Simulation summary

[HSE06-D3(BJ)//r2SCAN+rVV10] amorphous HfOF2, ligand transfer F* + BCl3 → Cl* + BFCl2, which hands Cl to a top Hf atom (originally bonded to 6 F), 1.39 nm² supercell (remark: r2SCAN+rVV10 missed its lab check on barriers; a lower path may exist; one site of one small amorphous model; the barrier may be largely the molecule's release from another site): intrinsic activation energy (relative to the adsorbed reactant) = 0.60 eV, apparent activation barrier relative to the separated reactants = -0.11 eV, energy barrier of the back reaction from the adsorbed products = 0.62 eV
[r2SCAN+rVV10] a free-standing (111) film of 6 cation layers cut from brookite (Pbca) TiO2, indexed on a 9.2 × 5.4 × 5.1 Å cell, bare (remark: not checked against measurements): surface formation energy (mean of both faces) = 1.2 J/m^2, magnitude of the vacuum-level step across the film = 0.01 eV
[RPBE//rev-vdW-DF2] HI(ads) → H(ads) + I(ads) on Ru(0001) at 6.9 nm⁻² Cl precoverage, supercell area of 1.02 nm² (remark: the reactant is unbound in this method, so this means little): barrier height from the adsorbed reactant to the transition state = 0.25 eV
[r2SCAN+rVV10] HfO2(-111) (monoclinic, fluorinated, F coverage 18.3 nm⁻²), C atom (bonded to 3 H and N; C-N 1.49 Å) of intact adsorbed Ta(NMe2)5, coverage 0.76 × 10¹⁴ cm⁻² (remark: the surface is metastable, as it has a lower form; a bond of the surface opens): C-H bond length (min) = 1.09 Å, longest C–H bond = 1.10 Å, z − z(top heavy atom of the adsorbate-free surface) = 1.8 Å
[harmonic transition-state theory on rev-vdW-DF2] reaction Mo((CH3)3CN)2(N(CH3)2)2* → Mo((CH3)3CN)2(N(CH3)2)* + N(CH3)2* on Si-terminated Mo5Si3(110) (remark: this method missed its lab check on barriers; the barrier may be far too high, as the top wasn't joined to the reactant; no saddle, as the path falls straight to the products): log10 kf(200 °C) in s⁻¹ = 8.2, log10 kf(300 °C) in s⁻¹ = 8.9, log10 kf(400 °C) in s⁻¹ = 9.3, common logarithm of the rate constant of the back reaction in s⁻¹ per site, at 300 °C and unit coverages = -2.6, log10 of the reaction probability per gas-surface collision at 300 °C = 0.0
[r2SCAN molecular dynamics] bare Cu(111) surface, one impact of a neutral 50 eV Ar atom, normal incidence, impact parameters 1.39 and 1.43 Å to two top-layer Cu atoms, slab at 0 K, depth measured from the topmost host atom, positive inward (remark: one trajectory, not a mean): projectile dNN (t = 0.8 fs) = 3.97 Å, projectile dNN (t = 5 fs) = 3.37 Å, projectile dNN (t = 9.2 fs) = 2.80 Å, projectile dNN (t = 13.4 fs) = 2.26 Å, projectile dNN (t = 17.8 fs) = 1.80 Å, projectile dNN (t = 22.7 fs) = 1.55 Å
[r2SCAN] AlAs [F-43m], As substituting for Al at the Al core of a 90° Shockley partial, Burgers vector 1/6⟨112⟩, line along ⟨110⟩, glide plane (111), core structure: glide set, with the double-period reconstruction, one defect per 16.1 Å of line (remark: this method missed its lab check in Si; includes the potential of a charged line, which depends on the cell): binding energy to the dislocation (positive = attractive) for a mid-gap Fermi level, charge state +2 at the core and +1 in the bulk = 2.01 eV, defect–dislocation interaction energy at defect charge q = +2, with attraction counted as positive = 2.53 eV, defect–dislocation interaction energy at defect charge q = +1, with attraction counted as positive = 1.96 eV
[harmonic transition-state theory on optB88-vdW//rev-vdW-DF2] dissociation of adsorbed N2H4 into 2 adsorbed NH2 on Mo(321) at a Cp precoverage of 2.4 nm⁻², supercell area of 1.67 nm² (remark: the same calculation in rev-vdW-DF2 missed its lab check on clean surfaces' barriers; the layer has a lower arrangement that the search missed): log10 kf(200 °C) in s⁻¹ = 10.6, log10 kf(300 °C) in s⁻¹ = 11.1, log10 kf(400 °C) in s⁻¹ = 11.4
[LC-ωPBE-D3(BJ)/SMD//B3LYP-D4] the aqueous cleavage of the Si-N bond of Si(SiH3)3-NHSiH3 (a cluster model of silicon-rich nitride) by water, 3 further explicit waters, in pure water, associative path (remark: this method missed its lab check): complexation free energy at 25 °C (reactant complex minus separated reactants) = 20.7 kJ mol⁻¹, free energy of the adduct intermediate relative to the isolated reactants at 25 °C = 105.8 kJ mol⁻¹, Gibbs free energy of the product complex relative to the separated reactants at 25 °C = 1.0 kJ mol⁻¹
[binary-encounter-Bethe (BEB) theory on Hartree-Fock orbitals with an ωB97M-V threshold] gaseous SeMe(OSiMe3), name: methyl(trimethylsiloxo)selenium (remark: not checked against measurements): Maxwellian electron-impact ionization rate coefficient at Te = 2 eV = 6.5e-16 m³/s, Maxwellian electron-impact ionization rate coefficient at Te = 3 eV = 4.4e-15 m³/s, Maxwellian electron-impact ionization rate coefficient at Te = 5 eV = 2.7e-14 m³/s, Maxwellian electron-impact ionization rate coefficient at Te = 10 eV = 1.4e-13 m³/s
[harmonic transition-state theory on r2SCAN+rVV10//rev-vdW-DF2] decomposition of SiH3N(CH3)2* to SiH2N(CH3)2* + H* on Co/Si-terminated CoSi(100) preloaded with 1.9 (Cp)/nm², supercell area of 1.56 nm² (remark: the same calculation in rev-vdW-DF2 missed its lab check on clean surfaces' barriers; the slab's lower magnetic state isn't used; may be too fast, as any rise to the separated fragments isn't counted): log10 of the reactive sticking coefficient at 300 °C, neglecting site blocking by the layer = 0.0
[optB88-vdW on rev-vdW-DF2 geometries] bare TiC(100), ordered monolayer of the amine C4H11N (R-NH2 → RNH2*, R = butyl), 3.57 molecules per nm², 1 per cell (remark: not checked against measurements): monolayer formation energy per molecule from the uncoated substrate and the vapor (negative values favorable) = -1.31 eV
[HSE06] ordered Ga0.75Al0.25P [P-43m], point defect Co_Al, ordered alloy (remark: less sure for a partly filled d or f shell; this method missed its lab check): ε(0/1-) − Ev = 0.30 eV, Ec − ε(0/1-) = 1.99 eV
[HSE06] alpha-Al2O3, Mg_Al-Hf_Al pair, charge +1, spin 1/2, about C1 symmetry, nucleus: Al with 6 O at 1.85 to 1.96 Å, 1.94 Å from the atom with the most spin (remark: the isotropic part lacks core polarization): a_iso(²⁷Al) = -13.3 MHz, b(²⁷Al) = (A∥ − A_iso)/2 = 0.84 MHz
[LC-ωPBE-D3(BJ)/SMD//B3LYP-D4] the aqueous cleavage of the Ti-O bond of Ti(OH)3-OTi(OH)3 (a cluster model of TiO2) by H3PO4, no further explicit waters, etchant at 1 mol/L, a path on which the metal first binds the new group (remark: this method missed its lab check; the metal has fewer neighbors than in many solids, so may react far more easily than its film; the metal may hold too few waters; ωB97M-V's barriers on metals are below measured ones; forms with a further bridge, which can be much lower, were left out): ΔG‡(25 °C, largest rise from reactants or any earlier minimum) = 51.3 kJ mol⁻¹, base-10 logarithm of the per-bond Eyring rate in s⁻¹ at 25 °C and an etchant concentration of 1 mol L⁻¹ = 3.8
[r2SCAN+rVV10] In2Te3 bilayer (α-In2Se3 type) with the upper layer fourfold side up on the lower layer fourfold side down, sliding from AbBcA BaCcB to AbBcA CbAaC, atomic planes listed from the bottom, A/B/C for anions and a/b/c for cations (remark: not checked against measurements; a layer's own planes slip at some shifts, so it may keep its form only by symmetry; a change to the β form may be easier than sliding): activation energy for interlayer sliding = 27.25 meV per unit cell, area-normalised energy barrier to interlayer sliding = 1.683 meV/Å^2
[harmonic transition-state theory on rev-vdW-DF2] reaction Cu(P(CH3)3)(Cp)* → Cu(Cp)* + P(CH3)3* on Al-terminated θ-CuAl2(001) precovered with 3.3 (Cp) per nm², supercell area of 1.83 nm² (remark: this method missed its lab check on clean surfaces' barriers; the barrier may be far too high, as the path may not begin at the reactant's lowest pose; the layer rearranges into a higher form than its reference, and a lower one may exist; the search may have missed a lower arrangement of the layer; may be too fast, as any rise to the separated fragments isn't counted): log10 kf(200 °C) in s⁻¹ = -2.3, log10 kf(300 °C) in s⁻¹ = 0.0, log10 kf(400 °C) in s⁻¹ = 1.7, log10 of the reactive sticking coefficient at 300 °C, neglecting site blocking by the layer = -11.7
[harmonic transition-state theory on rev-vdW-DF2] reaction Pt(MeCp)* + O* → Pt(cyclo[C(CH2)CHCHCHCH])* + OH* on Pt(111) (remark: this method missed its lab check on barriers; the barrier may be too low, as DFT didn't follow the whole path): lg(kf/s⁻¹) at 200 °C, site-normalised, unit coverages = 2.9, lg(kf/s⁻¹) at 300 °C, site-normalised, unit coverages = 4.6, lg(kf/s⁻¹) at 400 °C, site-normalised, unit coverages = 5.7
[PBEsol] Ge at the coincidence interface between Ru(0001) and β-Si3N4(0001), Γ = 1/1.58 atoms/nm², 25:3 interface supercell, twisted by 30°, Si3N4 lattice strained 2.6% and 2.6% (remark: the same calculation in r2SCAN missed its lab check; an idealized interface, with no sites tried inside the Si3N4; the fracture surfaces are metastable; includes a transfer of charge that parted faces wouldn't have): Rice-Wang strengthening energy per solute atom (positive = strengthening, negative = embrittling), solute remaining on the Si3N4 surface = 1.13 eV
[ωB97M-V/SMD//B3LYP-D4] Si–Si scission by NH2O⁻(aq) at Si(OH)2-Si in a Si(100) cluster model (edge site, H-terminated Si10 cage), plus 3 explicit H2O, etchant conc. 1 M, proceeding associatively (remark: this method missed its lab check; in ωB97M-V/SMD it lies below a neighboring minimum, so is no barrier from that side): relative Gibbs energy of TS2 (Si-Si cleavage, 25 °C, separated reactants = 0) = -19.7 kJ mol⁻¹
[HSE06 on r2SCAN geometries] amorphous In-Ga mixed oxide with a molar In-to-Ga ratio of 2:1, H atom (of a hydroxyl; nearest O at 0.990 and 1.84 Å; its O has Ga at 1.96 Å (which has 5 O), Ga at 2.28 Å (5 O), In at 2.28 Å (6 O)) at interstitial H (charge +1; as a hydroxyl; nearest metals Ga at 2.4 Å, In at 2.6 Å, Ga at 2.7 Å, In at 2.7 Å and Ga at 2.8 Å) (remark: such values missed their lab check, which had only other elements; a learned potential made the glass): ²H C_Q = 0.221 MHz, quadrupolar asymmetry parameter ηQ = 0.07
[r2SCAN] amorphous multicomponent oxide with In, Ga and Zn cations in a mole ratio of 3:2:1, In atom (bonded to 5 O; 3.41 Å from the defect) at interstitial H (charge -1; as a hydroxyl; nearest metals Ga at 2.3 Å, Ga at 2.6 Å, Zn at 2.6 Å, Ga at 2.7 Å and In at 2.9 Å) (remark: such values missed their lab check, which had only other elements; a learned potential made the glass; it may ionize in a larger cell; metals trap two of the electrons, and in HSE06 such forms are almost never as stable as charge +1): ¹¹⁵In C_Q = 206 MHz, quadrupolar asymmetry parameter ηQ = 0.75
[PBEsol on r2SCAN+rVV10 geometries] polar o-phase (Pca21) Hf0.5Zr0.5O2 (001) layer between two grounded Si-terminated CoSi2 (001) contacts, 8 cation planes thick, ordered alloy, fluorite-type CoSi2 strained to fit the film, abrupt single-domain model, polarization counted from cubic fluorite, with 1/2 O removed and 1/2 F added for each outermost cation at its top interface, at the top electrode (remark: the same calculation in r2SCAN+rVV10 missed its lab check; the electrode is strained by up to 5.1%; includes any change in the interface's bonding): electron barrier with polarization pointing away from the electrode minus that with it pointing toward the electrode = -0.62 eV
[LAK with a full core hole on r2SCAN geometries] amorphous multicomponent oxide with In, Ga and Zn cations in a mole ratio of 2:1:3, O atom (of a hydroxyl; neighbours In at 2.16 Å (which has 6 O), In at 2.22 Å (5 O), Zn at 2.28 Å (5 O); H at 0.964 Å; 0.96 Å from the defect) at interstitial H (charge +1; as a hydroxyl; nearest metals In at 2.7 Å, In at 2.8 Å, Zn at 2.8 Å, Zn at 2.8 Å and Ga at 3.1 Å) (remark: such values missed their lab check; a learned potential made the glass; includes a lasting rearrangement of the glass): O K-edge absorption onset shift relative to the same atom without the defect = 1.70 eV, shift in the center of gravity of the O K-edge absorption relative to the same atom without the defect = 1.12 eV